{"formula": "Li4Ba3Sb4", "sg": "Immm", "case": "r2SCAN structure, axes a < b < c", "xc": "r2SCAN + Boltzmann transport with a constant mean free path", "remark": "this method missed its lab check; without dispersion, so weakly bound layers or chains may lie too far apart; its Fermi surface is small, so slight doping could change this greatly; it has a gap, or nearly one, in some functional, so may be no metal; so anisotropic that a polycrystal's value can lie far from the mean; numerically unsure, as it hardly conducts in one direction", "effective carrier density derived from the magnitude of the averaged Hall coefficient at 295 K [×10²² cm⁻³]": 0.0115}
{"formula": "Sc3Cu4Ge4", "sg": "#71", "case": "r2SCAN-optimized geometry with lattice parameters a < b < c", "xc": "LAK + Boltzmann transport with a constant mean free path", "remark": "the same calculation in r2SCAN missed its lab check; so anisotropic that a polycrystal's value can lie far from the mean", "effective carrier density derived from the magnitude of the averaged Hall coefficient at 295 K [×10²² cm⁻³]": 0.754, "Hall mobility at 295 K normalized to a 1 nm mean free path [cm2/V·s]": 2.80}
{"formula": "rutile-type OsO2", "case": "cell and coordinates from the r²SCAN meta-GGA", "xc": "HSE06 + Boltzmann transport with a constant mean free path", "remark": "the same calculation in r2SCAN missed its lab check", "effective carrier density derived from the magnitude of the averaged Hall coefficient at 295 K [×10²² cm⁻³]": 1.25, "Hall mobility at 295 K normalized to a 1 nm mean free path [cm2/V·s]": 2.46}
{"formula": "LiAu3Sn4", "sg": "P63mc", "case": "r2SCAN structure", "xc": "r2SCAN+SOC + Boltzmann transport with a constant mean free path", "remark": "the same calculation in r2SCAN missed its lab check; so anisotropic that a polycrystal's value can lie far from the mean", "effective carrier density derived from the magnitude of the averaged Hall coefficient at 295 K [×10²² cm⁻³]": 3.05, "Hall mobility at 295 K normalized to a 1 nm mean free path [cm2/V·s]": 0.988}
{"formula": "Ru5Si3", "sg": "#55", "case": "r2SCAN cell and atomic positions, with b > a > c", "xc": "LAK + Boltzmann transport with a constant mean free path", "remark": "the same calculation in r2SCAN missed its lab check; the mean Hall coefficient's sign depends on the scattering that is assumed; so anisotropic that a polycrystal's value can lie far from the mean", "effective carrier density derived from the magnitude of the averaged Hall coefficient at 295 K [×10²² cm⁻³]": 9.55, "Hall mobility at 295 K normalized to a 1 nm mean free path [cm2/V·s]": 0.406}
{"formula": "YPtIn", "sg": "#189", "case": "cell and coordinates from the r²SCAN meta-GGA", "xc": "HSE06 + Boltzmann transport with a constant mean free path", "remark": "the same calculation in r2SCAN missed its lab check; so anisotropic that a polycrystal's value can lie far from the mean", "effective carrier density derived from the magnitude of the averaged Hall coefficient at 295 K [×10²² cm⁻³]": 1.38, "Hall mobility at 295 K normalized to a 1 nm mean free path [cm2/V·s]": 3.02}
{"formula": "CaPdIn2", "sg": "#63", "case": "r2SCAN-optimized geometry with lattice parameters a < c < b", "xc": "PBEsol + Boltzmann transport with a constant mean free path", "remark": "the same calculation in r2SCAN missed its lab check", "effective carrier density derived from the magnitude of the averaged Hall coefficient at 295 K [×10²² cm⁻³]": 9.67, "Hall mobility at 295 K normalized to a 1 nm mean free path [cm2/V·s]": 0.423}
{"formula": "Tl", "sg": "#194", "case": "cell and coordinates from the r²SCAN meta-GGA", "xc": "r2SCAN+SOC + Boltzmann transport with a constant mean free path", "remark": "the same calculation in r2SCAN missed its lab check", "effective carrier density derived from the magnitude of the averaged Hall coefficient at 295 K [×10²² cm⁻³]": 16.2, "Hall mobility at 295 K normalized to a 1 nm mean free path [cm2/V·s]": 0.297}
{"formula": "InTaS2", "sg": "#194", "case": "cell and coordinates from the r²SCAN meta-GGA", "xc": "r2SCAN + Boltzmann transport with a constant mean free path", "remark": "this method missed its lab check; without dispersion, so weakly bound layers or chains may lie too far apart; the bands' parts of the mean Hall coefficient nearly cancel, so unequal scattering could change even its sign; so anisotropic that a polycrystal's value can lie far from the mean", "effective carrier density derived from the magnitude of the averaged Hall coefficient at 295 K [×10²² cm⁻³]": 2.86, "Hall mobility at 295 K normalized to a 1 nm mean free path [cm2/V·s]": 1.00}
{"formula": "Pd2Be", "sg": "#139", "case": "cell and coordinates from the r²SCAN meta-GGA", "xc": "HSE06 + Boltzmann transport with a constant mean free path", "remark": "the same calculation in r2SCAN missed its lab check", "effective carrier density derived from the magnitude of the averaged Hall coefficient at 295 K [×10²² cm⁻³]": 15.1, "Hall mobility at 295 K normalized to a 1 nm mean free path [cm2/V·s]": 0.449}
{"formula": "Pt2CuAl", "sg": "#123", "case": "cell and coordinates from the r²SCAN meta-GGA", "xc": "LAK + Boltzmann transport with a constant mean free path", "remark": "the same calculation in r2SCAN missed its lab check", "effective carrier density derived from the magnitude of the averaged Hall coefficient at 295 K [×10²² cm⁻³]": 1.16, "Hall mobility at 295 K normalized to a 1 nm mean free path [cm2/V·s]": 2.69}
{"formula": "Zr3Cu2Zn", "sg": "#227", "case": "cell and coordinates from the r²SCAN meta-GGA", "xc": "LAK + Boltzmann transport with a constant mean free path", "remark": "the same calculation in r2SCAN missed its lab check", "effective carrier density derived from the magnitude of the averaged Hall coefficient at 295 K [×10²² cm⁻³]": 5.27, "Hall mobility at 295 K normalized to a 1 nm mean free path [cm2/V·s]": 0.650}
{"formula": "LiYCu2P2", "sg": "#164", "case": "cell and coordinates from the r²SCAN meta-GGA", "xc": "r2SCAN+SOC + Boltzmann transport with a constant mean free path", "remark": "the same calculation in r2SCAN missed its lab check", "effective carrier density derived from the magnitude of the averaged Hall coefficient at 295 K [×10²² cm⁻³]": 0.350, "Hall mobility at 295 K normalized to a 1 nm mean free path [cm2/V·s]": 1.97}
{"formula": "Td-NbIrTe4", "sg": "#31", "case": "r2SCAN-optimized geometry with lattice parameters a < b < c", "xc": "r2SCAN+SOC + Boltzmann transport with a constant mean free path", "remark": "the same calculation in r2SCAN missed its lab check; without dispersion, so weakly bound layers or chains may lie too far apart; its Fermi surface is small, so slight doping could change this greatly; so anisotropic that a polycrystal's value can lie far from the mean", "effective carrier density derived from the magnitude of the averaged Hall coefficient at 295 K [×10²² cm⁻³]": 0.153, "Hall mobility at 295 K normalized to a 1 nm mean free path [cm2/V·s]": 2.09}
{"formula": "Mg2Ni3Si Laves phase", "case": "cell and coordinates from the r²SCAN meta-GGA", "xc": "PBEsol + Boltzmann transport with a constant mean free path", "remark": "the same calculation in r2SCAN missed its lab check; so anisotropic that a polycrystal's value can lie far from the mean", "effective carrier density derived from the magnitude of the averaged Hall coefficient at 295 K [×10²² cm⁻³]": 2.20, "Hall mobility at 295 K normalized to a 1 nm mean free path [cm2/V·s]": 1.69}
{"formula": "Mg2Cu", "sg": "#70", "case": "r2SCAN-optimized geometry with lattice parameters a < b < c", "xc": "HSE06 + Boltzmann transport with a constant mean free path", "remark": "the same calculation in r2SCAN missed its lab check", "effective carrier density derived from the magnitude of the averaged Hall coefficient at 295 K [×10²² cm⁻³]": 17.8, "Hall mobility at 295 K normalized to a 1 nm mean free path [cm2/V·s]": 0.250}